K2NaMnF6 in I4/mmm, tetragonal (biaxial ε_∥ = +1.2%, (001) plane) was studied in DFT (PBE), where its perpendicular strain ε_⊥ along the (001) normal equals -0.655 %.